hexagonal CuFe₃Sc₂ (P6₃/mmc) was studied in PBEsol+DMFT, where its maximum long-time d-shell magnetic moment in the paramagnetic phase equals 1.236 Bohr magnetons, its largest equal-time local magnetic moment of any d shell equals 2.120 Bohr magnetons and its ratio of the quasiparticle effective mass to the band mass equals 2.731. Ga substituting for Al in ScCr2AlS6 (R3) (1 in 4) was studied in PBEsol+DMFT, where its maximum long-time d-shell magnetic moment in the paramagnetic phase equals 3.097 Bohr magnetons and its largest equal-time local magnetic moment of any d shell equals 3.312 Bohr magnetons. cubic GaAu₂Mn (Fm-3m) was studied in PBEsol+DMFT, where its maximum long-time d-shell magnetic moment in the paramagnetic phase equals 3.791 Bohr magnetons and its largest equal-time local magnetic moment of any d shell equals 3.885 Bohr magnetons. Fe3As (Pm-3m) was studied in PBEsol+DMFT, where its maximum long-time d-shell magnetic moment in the paramagnetic phase equals 1.521 Bohr magnetons, its largest equal-time local magnetic moment of any d shell equals 2.197 Bohr magnetons and its ratio of the quasiparticle effective mass to the band mass equals 3.971. Within PBEsol+DMFT, Ru4Al5Ge (Cmmm) is found to have a maximum long-time d-shell magnetic moment in the paramagnetic phase of 0.033 Bohr magnetons, a largest equal-time local magnetic moment of any d shell of 1.381 Bohr magnetons and a ratio of the quasiparticle effective mass to the band mass of 1.062. Within PBEsol+DMFT, tetragonal Ni₄PdPt₃ (P4mm) is found to have a maximum long-time d-shell magnetic moment in the paramagnetic phase of 0.503 Bohr magnetons and a largest equal-time local magnetic moment of any d shell of 1.069 Bohr magnetons. Within PBEsol+DMFT, hexagonal Al₆Ga₂Co(10-10) surface (P-62m) (5.9 Å slab) is found to have a maximum long-time d-shell magnetic moment in the paramagnetic phase of 0.103 Bohr magnetons, a largest equal-time local magnetic moment of any d shell of 1.306 Bohr magnetons and a ratio of the quasiparticle effective mass to the band mass of 1.074. Within PBEsol+DMFT, a Cr substitutional on Fe (Cr_{Fe}) (site 3 of 6) in tetragonal Ni₂PdPtFe₆ (P4mm) (16.7% Cr substitution) is found to have a maximum long-time d-shell magnetic moment in the paramagnetic phase of 2.435 Bohr magnetons and a largest equal-time local magnetic moment of any d shell of 3.049 Bohr magnetons. Within PBEsol+DMFT, tetragonal NiPdFe (I4mm) is found to have a maximum long-time d-shell magnetic moment in the paramagnetic phase of 2.655 Bohr magnetons and a largest equal-time local magnetic moment of any d shell of 2.845 Bohr magnetons. A two-dimensional (2D) nanosheet of monoclinic CoSBr (C2/m) (1L) was studied in PBEsol+DMFT, where its maximum long-time d-shell magnetic moment in the paramagnetic phase equals 0.000 Bohr magnetons and its largest equal-time local magnetic moment of any d shell equals 1.311 Bohr magnetons. Within PBEsol+DMFT, V2PtSi2 (P4/mbm) is found to have a maximum long-time d-shell magnetic moment in the paramagnetic phase of 0.391 Bohr magnetons, a largest equal-time local magnetic moment of any d shell of 1.955 Bohr magnetons and a ratio of the quasiparticle effective mass to the band mass of 1.391. A neutral Co vacancy in CoAuAgSn2 (P3m1) (30-atom cell) was studied in PBEsol+DMFT, where its maximum long-time d-shell magnetic moment in the paramagnetic phase equals 0.274 Bohr magnetons and its largest equal-time local magnetic moment of any d shell equals 1.411 Bohr magnetons. Within PBEsol+DMFT, Al substituting for Ga (next to 9 Mn) in Mn6Ga5 (P63/mmc) (1 in 20) is found to have a maximum long-time d-shell magnetic moment in the paramagnetic phase of 2.099 Bohr magnetons and a largest equal-time local magnetic moment of any d shell of 2.741 Bohr magnetons. A Br substitutional on I (Br_{I}) (4-fold site) in triclinic MnRbI₃ (P-1) (1 in every 18 substituted) was studied in PBEsol+DMFT, where its maximum long-time d-shell magnetic moment in the paramagnetic phase equals 4.851 Bohr magnetons and its largest equal-time local magnetic moment of any d shell equals 4.865 Bohr magnetons. Within PBEsol+DMFT, a Nb substitutional on Co (Nb_{Co}) in CsCl-type cobalt monosilicide (25% Nb substitution) is found to have a maximum long-time d-shell magnetic moment in the paramagnetic phase of 0.168 Bohr magnetons and a largest equal-time local magnetic moment of any d shell of 1.667 Bohr magnetons. Within PBEsol+DMFT, Mn4CuAl5 (P4/mmm) is found to have a maximum long-time d-shell magnetic moment in the paramagnetic phase of 2.248 Bohr magnetons and a largest equal-time local magnetic moment of any d shell of 2.751 Bohr magnetons. monoclinic PdPtSeS₃ (Cm) was studied in PBEsol+DMFT, where its maximum long-time d-shell magnetic moment in the paramagnetic phase equals 0.000 Bohr magnetons and its largest equal-time local magnetic moment of any d shell equals 1.003 Bohr magnetons. P substituting for Se (next to 4 In) in MgMnIn4Se8 (R3m) (1 in 16) was studied in PBEsol+DMFT (remark: not the ground state), where its maximum long-time d-shell magnetic moment in the paramagnetic phase equals 4.314 Bohr magnetons and its largest equal-time local magnetic moment of any d shell equals 4.381 Bohr magnetons. NbAu2 (I4/mmm) was studied in PBEsol+DMFT, where its maximum long-time d-shell magnetic moment in the paramagnetic phase equals 0.140 Bohr magnetons, its largest equal-time local magnetic moment of any d shell equals 1.767 Bohr magnetons and its ratio of the quasiparticle effective mass to the band mass equals 1.102. rhombohedral PdCo₆(11-20) surface (R-3m) (3.8 Å slab) was studied in PBEsol+DMFT, where its maximum long-time d-shell magnetic moment in the paramagnetic phase equals 1.537 Bohr magnetons, its largest equal-time local magnetic moment of any d shell equals 1.864 Bohr magnetons and its ratio of the quasiparticle effective mass to the band mass equals 3.645. Within PBEsol+DMFT, tetragonal NbRb₂Br₄I₂ (I4/mmm) is found to have a maximum long-time d-shell magnetic moment in the paramagnetic phase of 0.954 Bohr magnetons and a largest equal-time local magnetic moment of any d shell of 1.700 Bohr magnetons. Within PBEsol+DMFT, neutral O at an interstitial site (Oᵢ) in trigonal VMnInF₆ (P312) (supercell of 27 atoms) is found to have a maximum long-time d-shell magnetic moment in the paramagnetic phase of 4.911 Bohr magnetons and a largest equal-time local magnetic moment of any d shell of 4.920 Bohr magnetons. orthorhombic ZnNi₅Pt₆(001) surface (Immm) (5.7 Å slab) was studied in PBEsol+DMFT, where its maximum long-time d-shell magnetic moment in the paramagnetic phase equals 0.552 Bohr magnetons, its largest equal-time local magnetic moment of any d shell equals 1.067 Bohr magnetons and its ratio of the quasiparticle effective mass to the band mass equals 2.190. A (100) slab of Z phase (CrTaN) (4.5 Å slab) was studied in PBEsol+DMFT, where its maximum long-time d-shell magnetic moment in the paramagnetic phase equals 2.259 Bohr magnetons and its largest equal-time local magnetic moment of any d shell equals 2.956 Bohr magnetons. tetragonal Mn₄HfAs₂(100) surface (P4₂/mnm) (10.4 Å slab) was studied in PBEsol+DMFT, where its maximum long-time d-shell magnetic moment in the paramagnetic phase equals 3.552 Bohr magnetons and its largest equal-time local magnetic moment of any d shell equals 3.710 Bohr magnetons. GdFeC2 (Amm2) was studied in PBEsol+DMFT, where its maximum long-time d-shell magnetic moment in the paramagnetic phase equals 0.546 Bohr magnetons, its largest equal-time local magnetic moment of any d shell equals 1.819 Bohr magnetons and its ratio of the quasiparticle effective mass to the band mass equals 1.525. A neutral S-site vacancy (V_{S}) (next to 3 Cr and 1 Cu) in cubic Cr₄CoCuS₈ (F-43m) (supercell of 28 atoms) was studied in PBEsol+DMFT, where its maximum long-time d-shell magnetic moment in the paramagnetic phase equals 3.227 Bohr magnetons and its largest equal-time local magnetic moment of any d shell equals 3.458 Bohr magnetons. A P substitutional on Te (P_{Te}) (next to 3 Mn and 1 Pd) in rhombohedral PdMnTe₂ (R3m) (1 in every 14 substituted) was studied in PBEsol+DMFT, where its maximum long-time d-shell magnetic moment in the paramagnetic phase equals 3.839 Bohr magnetons and its largest equal-time local magnetic moment of any d shell equals 3.951 Bohr magnetons. tetragonal Pd₅Fe₃(110) surface (P4/mmm) (3.8 Å slab) was studied in PBEsol+DMFT, where its maximum long-time d-shell magnetic moment in the paramagnetic phase equals 2.993 Bohr magnetons and its largest equal-time local magnetic moment of any d shell equals 3.087 Bohr magnetons. The (100) surface of Fe3S (I-4) (8.9 Å film) was studied in PBEsol+DMFT, where its maximum long-time d-shell magnetic moment in the paramagnetic phase equals 2.358 Bohr magnetons and its largest equal-time local magnetic moment of any d shell equals 2.625 Bohr magnetons. Within PBEsol+DMFT, monoclinic CoFe₅ (P2/m) is found to have a maximum long-time d-shell magnetic moment in the paramagnetic phase of 2.143 Bohr magnetons and a largest equal-time local magnetic moment of any d shell of 2.532 Bohr magnetons. Within PBEsol+DMFT, tetragonal Nb₂TaO₆ (P4₂/mnm) is found to have a maximum long-time d-shell magnetic moment in the paramagnetic phase of 0.217 Bohr magnetons, a largest equal-time local magnetic moment of any d shell of 1.443 Bohr magnetons and a ratio of the quasiparticle effective mass to the band mass of 1.236.